{"formula": "clean (100) surface of silicon with buckled dimers in a p(2×2) arrangement", "case": "one impact of a neutral 5 eV Cl atom, incident perpendicular to a 0 K slab, targeted 0.1 Å from the uppermost Si atom, undeflected path passing 0.10 Å from a top Si atom and 1.82 Å from one 1.4 Å below the top, at the instant of peak force on the projectile", "xc": "r2SCAN+rVV10 on r2SCAN geometries", "remark": "not checked against measurements; one trajectory, not a mean", "potential energy (relative to the slab at rest and the projectile far away) [eV]": 0.16}